First-principles data

orthorhombic iron(III) antimonate (Cmmm) was studied in r2SCAN meta-GGA, where its elastic Debye temperature equals 606.6 K. Within MACE-MPA-0 (machine-learned potential), monoclinic OS3Si2 (C2) is found to have an elastic Debye temperature of 376.6 K. Within DFT (PBEsol), trigonal CoPdSb2 (P-3m1) is found to have an elastic Debye temperature of 302.1 K. Within DFT (PBEsol), monoclinic AgInMg2S4 (Cm) is found to have an elastic Debye temperature of 247.2 K. trigonal Rb2S4ScY (P-3m1) was studied in DFT (PBEsol), where its elastic Debye temperature equals 324.0 K. Within DFT (PBEsol), tetragonal AuNiTi2 (P4mm) is found to have an elastic Debye temperature of 350.1 K. monoclinic BiLa3Te2 (C2/m) was studied in DFT (PBEsol), where its elastic Debye temperature equals 201.6 K. Within MACE-MPA-0 (machine-learned potential), monoclinic HfIn2O7Si (Cm) is found to have an elastic Debye temperature of 366.8 K. Within PBE0, monoclinic Li2MgNa2Te4Zn (Cm) is found to have an elastic Debye temperature of 201.0 K. Within DFT (PBEsol), tetragonal MnMoNbTa (P4mm) is found to have an elastic Debye temperature of 370.9 K. Within DFT (PBEsol), orthorhombic AuCaGaZn2 (Fmm2) is found to have an elastic Debye temperature of 191.9 K. Within PET-MAD-S 1.6 (machine-learned potential), CaMgSe2 (Amm2) is found to have an elastic Debye temperature of 206.0 K.